Calculated properties

Task: estimate the optPBE-vdW result for Ag<sub>5</sub>Cu<sub>4</sub> (010) in Fmmm (t<sub>film</sub> = 6.1 Å).
Answer: work function 4.61 eV

Q: What does PBEsol give for the (010) surface of Sc6Se5S in C2/m (11.4 Å film)?
A: The work function is 3.16 eV.

Q: What does r²SCAN give for a (100) film of NbIr2Cu (about 8 Å thick ({110} on the underlying tetragonal axes), with Ag for the outermost Cu)?
A: The work function is 4.63 eV.

Task: estimate the BEEF-vdW result for the (010) surface of SrAgZn2In in Imm2 (8.7 Å film).
Answer: work function 3.59 eV

Q: What does HSE06 give for the (10-10) surface of Nb2Cu3Al in P63/mmc (12.8 Å film) (remark: doubtful)?
A: The work function is 3.81 eV.

Q: What does vdW-DF2 give for Mg<sub>4</sub>Sn<sub>3</sub> (110) in Immm (t<sub>film</sub> = 7.9 Å)?
A: The work function is 4.04 eV.

Q: What does HSE12s give for neutral antisite Nb on the Zr sublattice (Nb<sub>Zr</sub>) in a sheet of HfZrNbS<sub>6</sub> (36-atom host supercell)?
A: The work function is 5.64 eV.

Q: What does rVV10 give for a slab model of the (100) surface of La<sub>2</sub>IrGe (around 11 Å in thickness, indices relative to the ordered structure's axes, outermost La exchanged for Sc)?
A: The work function is 3.79 eV.

Q: What does HISS give for a (100) film of Ca2MgPt2 (about 9 Å thick)?
A: The work function is 3.23 eV.

Task: estimate the HSE06 result for Cu<sub>8</sub>In (100) in I4/mmm (t<sub>film</sub> = 11.6 Å).
Answer: work function 4.24 eV

Q: What does r²SCAN give for the (100) surface of SrInP in P4/nmm (10.7 Å film)?
A: The work function is 3.59 eV.

Q: What does PBEsol give for Mn<sub>5</sub>Fe (100) in Cmmm (t<sub>film</sub> = 10.5 Å) (remark: doubtful)?
A: The work function is 4.62 eV.

Task: estimate the SCAN+rVV10 result for ErOs<sub>2</sub>Si<sub>2</sub> (100) in I4/mmm (t<sub>film</sub> = 4.1 Å) (remark: doubtful).
Answer: work function 4.61 eV

Task: estimate the HSE12s result for BaIrRhB<sub>2</sub> (100) in I-4m2 (t<sub>film</sub> = 3.9 Å).
Answer: work function 4.32 eV

Task: estimate the LDA result for SrAl<sub>2</sub> (11-20) in P6/mmm (t<sub>film</sub> = 9.3 Å).
Answer: work function 3.83 eV

Task: estimate the PBEsol result for RuIr<sub>3</sub> (10-10) in P6<sub>3</sub>/mmc (t<sub>film</sub> = 9.4 Å).
Answer: work function 5.58 eV